First-principles data

transition-state theory on HSE06-D3(BJ)//r²SCAN+rVV10 with a CCSD(T) cluster correction predicts that the reaction O-H* + B(OMe)3 → O-B(OMe)2* + MeOH (first ligand exchange) on α-cristobalite SiO2(101) with 4.9 single silanols per nm² (1.63 nm² cell) (remark: r2SCAN+rVV10 missed its lab check on barriers) has a common logarithm of the rate coefficient in s⁻¹ for reaction from the adsorbed state at T = 100 °C of -3.5, a common logarithm of the rate coefficient in s⁻¹ for reaction from the adsorbed state at T = 200 °C of -0.4, a common logarithm of the rate coefficient in s⁻¹ for reaction from the adsorbed state at T = 300 °C of 1.7 and a common logarithm of the rate coefficient in s⁻¹ for reaction from the adsorbed state at T = 400 °C of 3.1.